Calculated properties

At the r2SCAN molecular dynamics level, one impact of a neutral 5 eV Cl atom on monolayer graphene in vacuum (incident along the normal, on a line that passes 1.10 Å from C at the top and 1.11 Å from C at the top, slab at 0 K) (remark: one trajectory, not a mean) shows a Cl projectile depth at deepest penetration (from the topmost host atom, positive downward) of -1.50 Å, a distance of closest approach between the projectile and any C atom of 2.02 Å and a highest recoil energy among the slab's carbon atoms of 0.44 eV.